| compound | space group | system | method | remark | result | measured |
|---|---|---|---|---|---|---|
| perovskite CaSnO3 | - | temperature: 300 | Boltzmann equation in the hybrid HSE06 | - | orientationally averaged κph at T = 300 K from the BTE with HSE06 force constants 6.67 W/m·K; κL along the lowest-κ direction at 300 K (HSE06, BTE) 6.27 W/m·K; ratio of κL along the most conductive direction to that along the least conductive at 300 K (Boltzmann transport, HSE06) 1.11; HSE06-BTE average phonon linewidth normalized by frequency at 300 K 2.06 %; off-diagonal fraction κOD/κL at 300 K from phonon Boltzmann transport at the HSE06 level 8.14 % | thermal conductivity = 0.0333 W/(cm K), or 3.33 W/(m K) (ceramic, 338.6 K, sample density 5.08 g/cm3, water absorption 0.57%, longitudinal heat flow) |
| Fe2Co4GaSi | R-3m | - | DFT-r2SCAN | - | incompressibility 222 GPa | - |
| SrBiO3 | P21/c | wavelength: 580, thickness: 500, diameter: 5, bias: 0, gap: G0W0, bands: semilocal | a photodiode's simulation (drift-diffusion, with G0W0's gap and AMSET on r2SCAN's bands) | - | photodiode f_3dB 10.33 GHz; QE at 580 nm 100 %; bandwidth-efficiency product (BEP) 10.33 GHz; J_sat 1759.4 A/cm² | - |
| Hf5N2 | R-3m | - | r2SCAN, from the Fermi surface | - | mean plasma frequency 3.47 eV | - |
| LuBiTe3 | R3m | - | Boltzmann equation in r2SCAN+rVV10 | - | relative coherence contribution to the lattice thermal conductivity at 300 K (BTE, r2SCAN) 2.19 %; κL anisotropy (max/min) at 300 K from the r²SCAN phonon BTE 3.19; r2SCAN BTE phonon thermal conductivity κph in the direction of poorest heat conduction at 300 K 0.90 W/m·K; mean phonon Γ/ω at 300 K (r2SCAN BTE) 1.48 %; direction-averaged lattice contribution to the thermal conductivity at 300 K from Boltzmann transport theory at the r2SCAN level 2.21 W/m·K | - |
| LiNb2B6 (0001) surface | P6/mmm | - | r2SCAN+rVV10 | - | γ_surf 3.7 J/m² | - |
| In5As3S3 | Pmm2 | - | r2SCAN, on the structure from HSEsol | - | ε∞ (r2SCAN) 7.92 | - |
| CsCu2TaSe4 | Ama2 | temperature: 300, mass of: Cs, mass: 39.1 | Boltzmann equation in r2SCAN, with Cs's mass set to 39.1 | - | relative coherence contribution to the lattice thermal conductivity at 300 K (BTE, r2SCAN, one element's mass changed) 7.97 %; relative weight of four-phonon processes in the scattering of heat-conducting phonons at 300 K after changing the mass of one atomic species (r2SCAN Boltzmann transport) 15.5 %; phonon MFP at 50% κL accumulation at 300 K from the r2SCAN BTE with the atomic mass of one element modified 15.9 nm; lattice thermal conductivity along the a axis at 300 K from the Boltzmann transport equation in r2SCAN with the atomic mass of one element changed 0.66 W/m·K; b-axis lattice thermal conductivity at 300 K (BTE, r2SCAN) with the atomic mass of one element changed 0.26 W/m·K; c-axis lattice thermal conductivity at 300 K from the Boltzmann transport equation in r2SCAN with the atomic mass of one element altered 1.48 W/m·K | - |
| Li(C2H3N)(BF4) | P21/c | - | DFT-r2SCAN | - | modulus of rigidity 5 GPa; tensile modulus 13 GPa | - |
| Ti2Nb3Mo4 (11-20) surface | P-3m1 | - | r2SCAN+rVV10 | - | γ_surf 2.7 J/m² | - |
| BeSnSb2 | I-42d | temperature: 900, bands: hse06, carriers: holes, doping: 19 | strained cells' levels (r2SCAN, without spin-orbit coupling) | - | DP constant for holes 2.3 eV | - |
| In2Ga3As3S3 | P31m | - | DFT-r2SCAN | - | cell volume per atom 25 Å3/atom | - |
| CaNi2Ge2 | I4/mmm | - | DFT-PBEsol | - | cell volume per atom 16 Å3/atom | - |
| CaGa4 | I4/mmm | - | G0W0 from r2SCAN | - | G0W0 quasiparticle lifetime of electrons 2 eV above the Fermi level 16.0 fs; G0W0 electron inelastic mean free path at 2 eV 11.8 nm; G0W0 electron inelastic mean free path at 5 eV 1.3 nm; inelastic lifetime τ of 2 eV holes in the G0W0 approximation 14.8 fs; hot-hole inelastic mean free path λh at 2 eV from one-shot GW 11.7 nm | - |
| SrRhGe2 | Cmcm | - | r2SCAN with the coupling to phonons | - | r2SCAN Sommerfeld coefficient 7.34 mJ/(mol K²) | - |
| Na3Sr3Cd | Imm2 | - | r2SCAN, from the Fermi surface | - | mean plasma frequency 3.57 eV | - |
| MgMn5O8 | I-4m2 | - | DFT-HSE06 | - | calculated energy band gap 2.8 eV | - |
| chlormanganokalite (K4MnCl6) | - | - | DFT-r2SCAN | - | formation energy from the elements -2.1 eV per atom | - |
| beta-NaVO3 | Pnma | - | a photodiode's simulation (drift-diffusion, with HSE06's gap and AMSET on r2SCAN's bands) | for evenly absorbed light, since the calculation absorbs none | photodiode f_3dB 0.16 GHz; J_sat 59.7 A/cm² | - |
| Zr3O3N2 | Cmcm | - | DFT-HSE06 | - | calculated energy band gap 4.5 eV | - |
| ordered K0.5Li1.5Te | C2/m | - | TASK | - | calculated Eg^dir − Eg (TASK) 0.08 eV | - |
| cheremnykhite (Pb3Zn3V2TeO14) | - | - | DFT-HSE06 | - | calculated direct gap Eg^dir 4.71 eV | - |
| Na2HgF6 | Pnnm | - | DFT-r2SCAN | - | incompressibility 18 GPa | - |
| Mg3MnTe4 | P-4m2 | - | r2SCAN+rVV10 | - | strongest IR peak position 241 cm-1; integrated molar absorption coefficient of the strongest IR line 1020 km/mol per formula unit; ΣI_IR/V (all modes) 7.04 km/mol per Å³; strength of the most intense infrared absorption line normalised to the summed strength of all lines 55 %; maximum zone-center phonon frequency without the nonanalytic correction 291 cm-1 | - |